Computed values

At the r²SCAN with spin–orbit coupling level, BiCuPtSe3 (P212121) shows a spin splitting ΔEVB of 6 meV, a linear-in-k valence-band spin-splitting parameter of 0.20 eV Å, an energy separation of the spin-split conduction bands of 260 meV and a conduction-band spin-splitting coefficient α of 1.7 eV Å. According to r²SCAN with spin–orbit coupling, monoclinic HfCu2Se3 (P2_1/m, monoclinic) has a spin splitting ΔEVB of 0.00 meV, a linear-in-k valence-band spin-splitting parameter of 0.00 eV Å, an energy separation of the spin-split conduction bands of 0.00 meV and a conduction-band spin-splitting coefficient α of 0.00 eV Å. According to r²SCAN with spin–orbit coupling, monoclinic CsCO3 (P2_1/c, monoclinic) has a spin splitting ΔEVB of 0.00 meV, a linear-in-k valence-band spin-splitting parameter of 0.00 eV Å, an energy separation of the spin-split conduction bands of 0.00 meV and a conduction-band spin-splitting coefficient α of 0.00 eV Å. According to r²SCAN with spin–orbit coupling, orthorhombic C7H5Br2NO (P2_12_12_1, orthorhombic) has a spin splitting ΔEVB of 4 meV, a linear-in-k valence-band spin-splitting parameter of 0.05 eV Å and an energy separation of the spin-split conduction bands of 0.00 meV. According to r²SCAN with spin–orbit coupling, trigonal ordered Ba1.5Ca0.5PbO3 (P-3m1, trigonal) has a spin splitting ΔEVB of 0.00 meV, a linear-in-k valence-band spin-splitting parameter of 0.00 eV Å, an energy separation of the spin-split conduction bands of 0.00 meV and a conduction-band spin-splitting coefficient α of 0.00 eV Å. At the r²SCAN with spin–orbit coupling level, LaAsO3 (R-3m) shows a spin splitting ΔEVB of 0.00 meV, a linear-in-k valence-band spin-splitting parameter of 0.00 eV Å, an energy separation of the spin-split conduction bands of 0.00 meV and a conduction-band spin-splitting coefficient α of 0.00 eV Å. At the r²SCAN with spin–orbit coupling level, NaAgPbBr4 (Imma) shows a spin splitting ΔEVB of 0.00 meV, a linear-in-k valence-band spin-splitting parameter of 0.00 eV Å, an energy separation of the spin-split conduction bands of 0.00 meV and a conduction-band spin-splitting coefficient α of 0.00 eV Å. At the r²SCAN with spin–orbit coupling level, corundum-type dicobalt trioxide shows a spin splitting ΔEVB of 0.00 meV, a linear-in-k valence-band spin-splitting parameter of 0.00 eV Å, an energy separation of the spin-split conduction bands of 0.00 meV and a conduction-band spin-splitting coefficient α of 0.00 eV Å. According to r²SCAN with spin–orbit coupling, rhombohedral PbKSCl (R3m, rhombohedral) has a spin splitting ΔEVB of 22 meV, an energy separation of the spin-split conduction bands of 72 meV and a conduction-band spin-splitting coefficient α of 0.87 eV Å. At the r²SCAN with spin–orbit coupling level, monoclinic Ge7F16 (Cc, monoclinic) shows a spin splitting ΔEVB of 0.00 meV and an energy separation of the spin-split conduction bands of 6 meV. At the r²SCAN with spin–orbit coupling level, monoclinic In5AgS8 (C2, monoclinic) shows a spin splitting ΔEVB of 0.00 meV, a linear-in-k valence-band spin-splitting parameter of 0.07 eV Å and an energy separation of the spin-split conduction bands of 0.00 meV. At the r²SCAN with spin–orbit coupling level, HfGe2O6 (C2/c) shows a spin splitting ΔEVB of 0.00 meV, a linear-in-k valence-band spin-splitting parameter of 0.00 eV Å, an energy separation of the spin-split conduction bands of 0.00 meV and a conduction-band spin-splitting coefficient α of 0.00 eV Å.